reaction Rh(C2H4)2Cp(g) + 23/2 H2(g) → Rh(s) + 9 CH4(g); CCSD(T) with measured sublimation enthalpies; reaction enthalpy at 298 K: -9.34 eV
reaction Ru(Me-amd)2(CO)2(g) + 5 CH3CH2OH(g) → Ru(s) + 5 CH3CHO(g) + 2 CH2CO(g) + 2 N2(g) + 6 CH4(g), Me-amd: N,N'-dimethylacetamidinate; ωB97M(2) with measured sublimation enthalpies (remark: the same calculation in ωB97M-V missed its lab check); reaction enthalpy at 298 K: 0.96 eV
reaction MoO2(acac)2(g) + 6 SiH(CH3)3(g) → Mo(s) + 6 Si(CH3)3(OH)(g) + 5/2 CHCCCH(g) + 9/2 H2(g), acac: acetylacetonate; CCSD(T) with measured sublimation enthalpies; reaction enthalpy at 298 K: 3.81 eV